Crystal  Space group  Case  Functional  Result
α-PdTi  -  shear strain of +3.38% between the [001] and [100] directions  r²SCAN  lowest optical phonon frequency at Γ (imaginary shown as negative) 78.84 1/cm
Hg3Se5TeZn3  No. 156  -  GGA-PBEsol  lowest optical phonon frequency at Γ (imaginary shown as negative) 18.27 1/cm
HfTe4Ti  No. 10  1.5 GPa  r²SCAN+D3(BJ)  lowest optical phonon frequency at Γ (imaginary shown as negative) 78.29 1/cm
NiPt  No. 166  -  GGA-PBEsol  lowest optical phonon frequency at Γ (imaginary shown as negative) 135.2 1/cm
Al4NiSi  No. 123  at the lattice parameters of PtAl4Si  PET-OMat-S (machine-learned potential)  lowest optical phonon frequency at Γ (imaginary shown as negative) 147.3 1/cm
Al2CuNi  No. 123  at the lattice parameters of NiPtAl2  BEEF-vdW  lowest optical phonon frequency at Γ (imaginary shown as negative) 109.4 1/cm
SiGeN2O  P1  +1.5% biaxial strain in the (001) plane  r²SCAN  lowest optical phonon frequency at Γ (imaginary shown as negative) 150.8 1/cm
MgSeTeZn  No. 24  8 GPa  PET-OMAD-S (machine-learned potential)  lowest optical phonon frequency at Γ (imaginary shown as negative) 24.02 1/cm
AlAsC2Zr4  No. 187  -  GGA-PBEsol  lowest optical phonon frequency at Γ (imaginary shown as negative) 84.10 1/cm; phonon contribution to the basal-plane electrical resistivity at room temperature 28.91 micro-ohm cm; phonon-induced electrical resistivity in the c direction at room temperature 75.57 micro-ohm cm; electron-phonon coupling constant λ 0.460; electronic mean free path at room temperature 4.672 nm
AgAsCa  No. 139  -  PET-OMAD-S (machine-learned potential)  lowest optical phonon frequency at Γ (imaginary shown as negative) 75.06 1/cm
Co2In3  No. 164  -  r²SCAN  lowest optical phonon frequency at Γ (imaginary shown as negative) 93.50 1/cm
Co2In3Ti3  No. 189  at the lattice parameters of Zr3Co2In3  r²SCAN  lowest optical phonon frequency at Γ (imaginary shown as negative) 42.86 1/cm